According to HSE06, missing O atom near the interface of amorphous ZrO<sub>2</sub> with amorphous Al<sub>2</sub>O<sub>3</sub> (distance from interface 1 into the amorphous Al<sub>2</sub>O<sub>3</sub>: 0.1 Å) (remark: one site in one model; one charge is only metastable; the glass itself may hold the carrier; this method missed its lab check) has a transition level above valence band of amorphous ZrO2 (-1/-2) of 5.08 eV.